1. CoNi3Si8 [C2/m], -0.75% biaxial strain in the (010) plane: GFN1-xTB (tight binding) energy relative to the unstrained cell 0.657 meV/atom, mean in-plane stress, positive in tension -0.937 GPa
2. orthorhombic ZnSnPAs [Pmm2], uniaxial strain ε = +1% along [010]: rev-vdW-DF2 energy relative to the unstrained cell 0.754 meV/atom, uniaxial stress, positive in tension 0.890 GPa
3. MnFe5Co [Cm], +0.5% biaxial strain in the (100) plane: MEAM (force field) energy relative to the unstrained cell 0.675 meV/atom, mean in-plane stress, positive in tension 1.827 GPa
4. sinoite (Si2N2O), (010) in-plane biaxial strain of -3%: r2SCAN energy relative to the unstrained cell 23.21 meV/atom, mean in-plane stress, positive in tension -10.48 GPa
5. Pb4Te3Se [Pm-3m], -1% uniaxial strain along [110]: PBEsol energy relative to the unstrained cell 0.444 meV/atom, uniaxial stress, positive in tension -0.439 GPa
6. CdCl2-type MgCl2, (0001) in-plane biaxial strain of +1.2%: PBE+D3(BJ) energy relative to the unstrained cell 1.606 meV/atom, mean in-plane stress, positive in tension 0.992 GPa
7. Fe9Co5Ni2 [P4/mmm], -3.6% uniaxial strain along [100], other dimensions held: PET-OMat-S (machine-learned potential) energy relative to the unstrained cell 9.478 meV/atom, uniaxial stress, positive in tension -7.027 GPa
8. monoclinic Bi4Se3Te3 [Pm], (001) in-plane biaxial strain of +1.5%: PBE+D3(BJ) energy relative to the unstrained cell 2.610 meV/atom, mean in-plane stress, positive in tension 0.894 GPa